DFT results

When Sc₃GaO₆ [R3] is calculated with LDA, the cell length a is 5.191 Å, the cell length c is 13.82 Å, the volumetric mass density is 4.643 g/cm^3, the mean nearest-neighbour distance is 1.989 Å, the smallest first-neighbour distance of oxygen is 1.941 Å and the distance from O to its farthest first-shell neighbor is 2.166 Å. When H₂ZrTeO₆ [R3̄] (at 8 GPa) is calculated with r2SCAN, the cell length a is 4.607 Å, the cell length c is 14.46 Å, the volumetric mass density is 5.939 g/cm^3, the mean nearest-neighbour distance is 1.539 Å, the smallest first-neighbour distance of hydrogen is 1.424 Å and the distance from H to its farthest first-shell neighbor is 1.424 Å.